compound & space group & system & functional & remark & result \\
\hline
tetragonal Cd$_{2}$OSe & No. 122 & - & HSE06 & - & heat of formation -0.8 eV atom⁻¹ \\
tetragonal ordered Ba$_{0.5}$Ca$_{0.5}$ & No. 129 & (1 0 0) face, d$_{slab}$ = 7.0 Å & r2SCAN+SOC & - & N(E) within ~0.2 eV of E$_{F}$ 1.399 states/eV per atom \\
ZrPtZnIn & - & (110) surface slab, roughly 9 Å in thickness, outermost In sites occupied by Sn & PBEsol & doubtful & workfunction 4.2 eV \\
tetragonal Pd$_{6}$CuGa & No. 123 & - & MS-PBEl & - & N(E) within ~0.4 eV of E$_{F}$ 0.890 states/eV per atom \\
monoclinic Zr$_{2}$PtGe & No. 11 & (0 1 0) face, d$_{slab}$ = 5.9 Å & r2SCAN & - & surface energy per unit area 1.9 J m⁻² \\
rock-salt ThN & Fm-3m & (001) surface, 7.7 Å film & HSE06 & - & calculated energy gap 0.0 eV \\
LaFeSi3 & I4mm & (100) surface, 4.1 Å film & HSE06 & doubtful: it includes the strain energy of another functional's geometry & surface energy per unit area 0.7 J m⁻² \\
trigonal Ca$_{2}$IrZn$_{6}$ & No. 164 & - & PBEsol & doubtful & N(E) within ~0.2 eV of E$_{F}$ 0.331 states/eV per atom \\